a mean-field microkinetic model on r2SCAN+rVV10//rev-vdW-DF2 (worse than guessing on published processes) run on Ru grown on Ru(0001) by thermal ALD from alternating Ru(C₆H₆)(chd) and HCHO pulses, doses: 10 Pa for 2 s then 100 Pa for 10 s, with 5 s purges, chd: 1,3-cyclohexadiene (remark: this model missed its lab check; the model has no sink for the precursor's carbon, so any that stays limits growth; no growth of Ru, with solid C favoured; that may be false, as this functional puts deposition too far uphill) finished: net Ru growth per cycle at 100 °C = 0.00 atoms/nm²